Computed values

PbTi2N [R-3m, no. 166] was studied in DFT (r2SCAN), where its average DOS within approximately ±0.4 eV of the Fermi level equals 0.604 states/eV per atom.

the Ni4CaGe6(100) surface [I-42m, no. 121] (9.4-Å-thick slab) was studied in TM (remark: doubtful: it includes the strain energy of another functional's geometry), where its surface formation energy equals 1.44 J/m².

Ga3PdNi2Mg3 [P-6, no. 174] was studied in DFT (r2SCAN), where its ρ_calc equals 6.251 g/cm3, its average nearest-neighbor distance equals 2.581 angstrom, its cell length a equals 7.179 angstrom, its length of lattice vector c equals 3.011 angstrom, its average distance between Pd and its 11 nearest neighbours equals 2.759 angstrom and its average distance between Ni and its 11 nearest neighbours equals 2.682 angstrom.

Al-site Tl (TlAl) (12-fold site) in Al8Mn4Sc [C2/m, no. 12] (1 of 16 replaced) was studied in MACE-MPA-0 (machine-learned potential), where its substitutional energy equals 1.99 eV.